When the (100) surface of Pt4Si in P4/nmm, tetragonal (5.9-Å-thick slab) is calculated with HSEsol, the calculated band gap is 0.00 eV.